With rigid-ion Morse (force field), we obtain for ordered Mg0.25Zn0.75O (I-42m) (+3% biaxial strain in the (100) plane, other dimensions held) a lowest zone-centre optic mode frequency (negative when imaginary) of 167.7 cm⁻¹.
With SevenNet-0 (machine-learned potential), we obtain for TiAl (P-6m2) (at 12 GPa) a lowest zone-centre optic mode frequency (negative when imaginary) of 141.9 cm⁻¹.
Calculations on Li2PtGa (F-43m) with optB88-vdW yield a lowest zone-centre optic mode frequency (negative when imaginary) of 139.1 cm⁻¹.
Calculations on Pb3HfTi2O9 (P4/mmm) with MACE-MPA-0 (machine-learned potential) yield a lowest zone-centre optic mode frequency (negative when imaginary) of -201.4 cm⁻¹.
Calculations on Zn4SeTe3 (R3m) with PET-MAD-S 1.6+D3(BJ) (machine-learned potential) yield a lowest zone-centre optic mode frequency (negative when imaginary) of 36.83 cm⁻¹.
With DFT-PBE, we obtain for Ti3SiGe4 (P-43m) a lowest zone-centre optic mode frequency (negative when imaginary) of -45.39 cm⁻¹.
Calculations on V3AlC2 (P63/mmc) with MACE-MPA-0 (machine-learned potential) yield a lowest zone-centre optic mode frequency (negative when imaginary) of 80.14 cm⁻¹.
With PET-OMat-S (machine-learned potential), we obtain for SnC (R-3m) a lowest zone-centre optic mode frequency (negative when imaginary) of 72.33 cm⁻¹.
Calculations on B2 CoFe (Pm-3m) (-2.4% biaxial strain in the (001) plane) with MEAM (force field) yield a lowest zone-centre optic mode frequency (negative when imaginary) of 284.7 cm⁻¹.
With SevenNet-0 (machine-learned potential), we obtain for In2GeHfO7 (Cm) a lowest zone-centre optic mode frequency (negative when imaginary) of 75.10 cm⁻¹.
With DFT (LDA), we obtain for ordered InTe0.5Se0.5 (R3m) a lowest zone-centre optic mode frequency (negative when imaginary) of 36.16 cm⁻¹.
Calculations on In2GaSb3 (P3m1) with MACE-MPA-0 (machine-learned potential) yield a lowest zone-centre optic mode frequency (negative when imaginary) of 22.77 cm⁻¹.
With DFT-PBE, we obtain for an isolated sheet of Bi2Te3 a lowest zone-centre optic mode frequency (negative when imaginary) of 35.66 cm⁻¹.
Calculations on CdCl2 (R-3m) (+2% biaxial strain in the (0001) plane) with PBE+D3(BJ) yield a lowest zone-centre optic mode frequency (negative when imaginary) of 125.7 cm⁻¹, a one-third of the trace of the high-frequency dielectric tensor of 3.465 and a static refractive index n(0) averaged over directions of 1.861. Measurements on unstrained CdCl2 (R-3m) find a refractive index of 1.85 (at 589 nm, middle principal value).
With PET-MAD-S 1.6 (machine-learned potential), we obtain for InGa2P2As (P3m1) a lowest zone-centre optic mode frequency (negative when imaginary) of 49.95 cm⁻¹.
Calculations on HfTe2 (P-3m1) with optB88-vdW yield a lowest zone-centre optic mode frequency (negative when imaginary) of 95.52 cm⁻¹.
Calculations on YIn4N5 (C2/m) (on the lattice of YSc4N5) with DFT-PBEsol yield a lowest zone-centre optic mode frequency (negative when imaginary) of 124.0 cm⁻¹.
With SevenNet-0 (machine-learned potential), we obtain for ordered Sn0.5Si0.5O2 (P-3m1) a lowest zone-centre optic mode frequency (negative when imaginary) of -248.9 cm⁻¹.
With rigid-ion Morse (force field), we obtain for SrAl2ZrO6 (I-42m) a lowest zone-centre optic mode frequency (negative when imaginary) of -217.9 cm⁻¹.
With PBE+D4, we obtain for zinc-blende CdSe (-1.5% biaxial strain in the (111) plane) a lowest zone-centre optic mode frequency (negative when imaginary) of 173.3 cm⁻¹.
With DFT (LDA), we obtain for ordered ZnTe0.5S0.5 (P4/mmm) a lowest zone-centre optic mode frequency (negative when imaginary) of -118.8 cm⁻¹.
With DFT-PBEsol, we obtain for Cu3In2GaO6 (P-3m1) a lowest zone-centre optic mode frequency (negative when imaginary) of 34.87 cm⁻¹.
With MACE-MPA-0 (machine-learned potential), we obtain for Ba2AgAuAs2 (P-6m2) a lowest zone-centre optic mode frequency (negative when imaginary) of 54.90 cm⁻¹.
With MACE-MPA-0 (machine-learned potential), we obtain for InLiO (P4222) a lowest zone-centre optic mode frequency (negative when imaginary) of -213.2 cm⁻¹.